Calculated properties

At the rev-vdW-DF2 level, a parallel-aligned InSe homobilayer with AbbA-BccB stacking order (-1% equibiaxial strain, bottom-up stacking notation, uppercase anions) (remark: not checked against measurements) shows a valence band maximum relative to the vacuum above of -5.898 eV and a conduction band minimum relative to the vacuum above of -4.789 eV.
According to HSE06 on r2SCAN geometries, an O atom (bonded to 1 In and 2 Zn; 2.31 Å from the defect) at an O vacancy (charge +2; the missing O was bonded to 1 In and 1 Ga; nearest metals In at 2.4 Å, Ga at 2.5 Å, In at 3.0 Å, Ga at 3.3 Å and Zn at 3.3 Å) in amorphous InGaZnO4 of low density (4.75 g/cm³) (remark: such values missed their lab check; a learned potential made the glass; includes a lasting rearrangement of the glass) has a quadrupole coupling C_Q of ¹⁷O of 4.76 MHz.
According to B2GP-PLYP-D3(BJ)//ωB97X-D3(BJ), the CF₃CF₂CHF + F channel of gas-phase CF₃CF₂CHF₂ dissociation (parent molecule: 1,1,1,2,2,3,3-heptafluoropropane) (remark: not checked against measurements) has a bond dissociation energy at 0 K of 4.88 eV.
According to rev-vdW-DF2, F–P bond cleavage in adsorbed PF, leaving F* and P*, on NiSi₂(111) with Si termination (remark: this method missed its lab check) has an activation barrier from the adsorbed reactant of 0.41 eV.
According to r2SCAN+rVV10, adsorbed COS on unpassivated Ge(100) with a p(2×2) buckled-dimer reconstruction (associative (non-dissociative) adsorption at 0.78 nm⁻²) has a deformation energy of the surface of 0.52 eV, a deformation energy of the adsorbate of 2.59 eV, an interaction energy of the deformed adsorbate and surface of -4.21 eV, a nonlocal dispersion term of the adsorption energy of -0.19 eV, a zero-point energy change on adsorption of 0.01 eV and a highest harmonic wavenumber of the adsorbate of 1773 cm-1.
According to harmonic transition-state theory on rev-vdW-DF2, the reaction Rh(EtCp)(chd)* → Rh(EtCp)* + chd* on Rh(111) (chd: 1,3-cyclohexadiene) (remark: this method missed its lab check on barriers; a much lower path may exist; DFT didn't follow the whole path) has a log10 of the forward rate constant in s⁻¹ (200 °C) of -8.8, a log10 of the forward rate constant in s⁻¹ (300 °C) of -5.0, a log10 of the forward rate constant in s⁻¹ (400 °C) of -2.3, a log10 of the backward rate constant in s⁻¹ (300 °C, per site at unit coverages) of -23.0 and a log10 of the reaction probability per collision from the gas (300 °C) of -9.5.
At the PBE0-D3(BJ)//ωB97X-D3(BJ) level, the reactant complex of the gas-phase ligand exchange WH2Cp2 + AlH3 → WH3Cp + AlH2Cp (in the singlet electronic state) (remark: not checked against measurements; strong spin-orbit coupling is left out) shows an enthalpy at 298 K relative to the separated reactants of -102.0 kJ/mol.
At the rev-vdW-DF2 level, In in place of one Si atom in the top plane of the Ni/Si-terminated NiSi(111) surface (axes b < a < c) (remark: this method missed its lab check on pure metals) shows a substitution energy (In taken from gaseous InH3 minus 3/2 H2, Si returned to solid Si) of -2.06 eV and a segregation energy (from the like site 4.9 Å deep, negative if this site is favored) of -1.25 eV.
At the DFT-r2SCAN level, an O atom (bonded to 2 In and 2 Zn; 3.37 Å from the defect) at an O vacancy (charge 0; the missing O was bonded to 2 In and 1 Zn; nearest metals In at 1.4 Å, In at 2.1 Å, Zn at 2.2 Å, In at 3.2 Å and Zn at 3.3 Å) in amorphous InGaZnO_x (In/Ga/Zn molar ratio 5/1/3) (remark: such values missed their lab check; a learned potential made the glass) shows a quadrupole coupling C_Q of ¹⁷O of 2.07 MHz and a field-gradient asymmetry η of 0.72.
At the transition-state theory on CCSD(T)//PBE0-D3(BJ) level, the gas-phase reaction Ge(OEt)4 → GeH(OEt)3 + MeCHO (remark: not checked against measurements) shows a log10 of the high-pressure rate constant in s⁻¹ (200 °C) of -16.2, a log10 of the high-pressure rate constant in s⁻¹ (300 °C) of -11.0 and a log10 of the high-pressure rate constant in s⁻¹ (400 °C) of -7.3.
According to DFT-r2SCAN, a defect pair of a C substitutional on O and a N substitutional on O (C_{O}–N_{O}) in HfZrO₄ [Pc, monoclinic] (polar orthorhombic phase, Hf and Zr in alternate (001) planes, charge +1, at a 4-fold site of O, C1 symmetry, atom: the defect's C, with 1 N, 2 Zr, 2 Hf and 2 O as neighbours) has a single-atom (Einstein) wavenumber (stiffest axis, with all other atoms held) of 1044 cm-1, a single-atom (Einstein) wavenumber (middle axis, with all other atoms held) of 674 cm-1 and a single-atom (Einstein) wavenumber (softest axis, with all other atoms held) of 386 cm-1.
At the DFT-HSE06 level, Ta on Mo's site in free-standing monolayer MoS2 (2H) under 4% biaxial tension shows a most stable charge with Fermi level in mid gap of -1 e, a highest stable charge of 0.00 e and a lowest stable charge of -1 e.